DFT results

[r2SCAN+U] Na₂NiPdF₆ [P2₁/c, No. 14]: maximum local moment m_max = 1.71 μB, magnetic polarization J = 0.00 T, energy of the lowest non-ferromagnetic order relative to the ferromagnetic state = -76 meV per magnetic atom
[HSEsol] TlBi2Cl7 [P-1]: computed minimum direct energy gap = 4.33 eV, computed energy gap including spin-orbit interaction = 3.40 eV, volumetric mass density = 4.95 g/cm^3, decomposition energy (negative if stable) = -14 meV per atom
[HSE06 hybrid DFT] RbMnIO6 [P312]: computed E_gap = 4.11 eV
[r2SCAN+rVV10] Ag₃CuF₆ [P2₁/c, No. 14]: computed minimum direct energy gap = 0.69 eV
[r2SCAN meta-GGA] Ba₃GeO₅ [I4/mcm, No. 140]: computed minimum direct energy gap = 3.65 eV
[DFT (PBEsol)] KCu₂H₃O₂(SeO₄)₂ [C2/m, No. 12]: largest hopping integral in the frontier d bands = 0.080 eV, energy spread of the frontier d-orbital levels = 0.00 eV, bandwidth of the frontier d states = 0.48 eV, dimension of the network formed by the dominant hoppings tij = 1
[DFT (PBE)] beta-pyrochlore KOs₂O₆: heat of formation = -1.21 eV per atom
[DFT (PBE)] antiperovskite Er₃InN (remark: 4f moments left out): magnetic moment = 0.00 μB per atom
[r2SCAN+rVV10] CrOF [P3m1, No. 156] (remark: the magnetic order is undecided): maximum local moment m_max = 2.40 μB, magnetic polarization J = 1.04 T, energy of the lowest non-ferromagnetic order relative to the ferromagnetic state = 0.0 meV per magnetic atom
[r2SCAN with spin-orbit coupling] CsLaIrH5 [P4/nmm]: r2SCAN spin splitting at the valence band maximum = 0.000 meV, Rashba spin-orbit coupling strength at the top of the valence band in r2SCAN = 0.00 eV Å, r2SCAN spin splitting at the conduction band minimum = 0.000 meV, r2SCAN Rashba coefficient αR at the CBM = 0.00 eV Å, r2SCAN VBM valley splitting = 0.000 meV
[r2SCAN+rVV10] K₃InAs₂ [Ibam, No. 72]: average volume per atom = 32.9 Å^3/atom
[PBEsol against the same mixture] LiCaRhCl6 [P-31c], compare: mixture: PBEsol energy relative to the mixture of competing phases = 46 meV per atom
[r2SCAN+U fit to orders, Monte Carlo] Mn₂TiTcO₆ [R3, No. 146], transition: Curie: Curie temperature from energy mapping = 358 K
[DD-r2SCANH with spin-orbit coupling] rocksalt LiBr: bandgap difference (lowest direct − fundamental, DD-r2SCANH) = 0.00 eV
[DFT (PBE)] Sr₃As₂ [P3̄m1, No. 164]: heat of formation = -1.10 eV per atom; vs expt.: Sr3As2 (phase not stated): formation enthalpy -147.3 kcal/mol (298 K)
[r2SCAN meta-GGA] Y3Mn5Fe [Imma]: average volume per atom = 19.6 Å^3/atom
[r2SCAN meta-GGA] Cs₂Rh₂F₁₃ [P1̄, No. 2]: magnetic moment = 0.00 μB per atom
[r2SCAN+U] CsCoO(BO₃) [P1, No. 1]: average volume per atom = 17.6 Å^3/atom
[r2SCAN+rVV10] LiTl₃Br₆ [P3̄m1, No. 164]: average volume per atom = 30.6 Å^3/atom
[HSE06 hybrid DFT] beta-Ag₂Te [P2₁/c, No. 14]: computed minimum direct energy gap = 0.75 eV
[r2SCAN meta-GGA] RbLi₅As₂ [R3̄m, No. 166]: magnetic moment = 0.00 μB per atom
[DFT (PBE)] LaSF [P4/nmm]: bulk elastic modulus = 91 GPa
[HSE06 hybrid DFT] Li3Lu3Te2O12 [P1]: average volume per atom = 11.7 Å^3/atom
[r2SCAN meta-GGA] WCoSi [Cmcm, No. 63]: heat of formation = -0.36 eV per atom